1. F8 S1 [C2/m, monoclinic]: r²SCAN electronic permittivity by r2SCAN 1.80
2. As1 Ge1 In1 Si1 [Cc, monoclinic]: r²SCAN electronic permittivity by r2SCAN 14.88
3. As1 Cu1 Rb2 [Cmcm, orthorhombic]: r²SCAN electronic permittivity by r2SCAN 5.75
4. Cu1 Se4 Tl2 V1 [C2, monoclinic]: r²SCAN electronic permittivity by r2SCAN 9.00
5. WTeF4 [I4mm]: r²SCAN electronic permittivity by r2SCAN 3.16
6. F6 Ga1 Y1 [R$\bar{3}$, rhombohedral]: r²SCAN electronic permittivity by r2SCAN 2.17
7. CsInH4 [Pnma]: r²SCAN electronic permittivity by r2SCAN 2.71
8. CuGa4As3S2 [I-4m2]: r²SCAN electronic permittivity by r2SCAN 10.44
9. rubidium aluminum tungstate (RbAlW$_{2}$O$_{8}$) [P$\bar{3}$m1, trigonal]: r²SCAN electronic permittivity by r2SCAN 2.74
10. Zn15SiSe6S10 [R3m]: r²SCAN electronic permittivity by r2SCAN 6.14
11. sulvanite-type copper vanadium telluride [P$\bar{4}$3m, cubic]: r²SCAN electronic permittivity by r2SCAN 10.61
12. Rb2MgCdF6 [P4/mmm]: r²SCAN electronic permittivity by r2SCAN 2.22